{"compound": "interfacial S in the Rh(111)/bcc-Ta(110) coincidence-lattice supercell", "system": "most stable site, one solute atom per 0.75 nm², matched at 6:5 surface cells, rotated by 19.5°, Ta strained by -0.4% and -2.4%", "method": "r²SCAN", "remark": "an idealized interface, with no sites tried inside the Ta", "closest S-Rh separation at the solute atom [angstrom]": 2.28, "closest S-Ta separation at the solute atom [angstrom]": 2.46, "Bader charge on the S solute atom [e]": -0.55, "Voronoi volume of the S solute [Å3]": 12.7}
{"compound": "S at the coincidence-lattice interface between Rh(111) and Si-terminated 3C-SiC(111)", "system": "most stable site, one solute atom per 0.75 nm², matched at 4:3 surface cells, rotated by 30°, SiC strained by 0.7% and 0.7%", "method": "r²SCAN", "remark": "an idealized interface, with no sites tried inside the SiC", "closest S-Rh separation at the solute atom [angstrom]": 2.24, "Bader charge on the S solute atom [e]": -0.33, "Voronoi volume of the S solute [Å3]": 13.8}